Simulation summary

Q: What does r²SCAN give for ScP3O9 (scandium metaphosphate) [P-1, triclinic]?
A: The net spin moment is 0.00 Bohr magnetons per atom.

Q: What does r²SCAN give for Sc8NiIn23 [P4/mmm]?
A: The bulk modulus K is 69 GPa.

Q: What does HSE06 give for InNbO3 [R-3]?
A: The volume per atom is 19.0 Å^3/atom.

Q: What does r²SCAN give for hexagonal BaTcO3?
A: The crystal density is 6.93 g/cc, the energy above the lowest-energy combination of other phases is -73 meV atom⁻¹ and the atomization energy per atom is 5.77 eV per atom.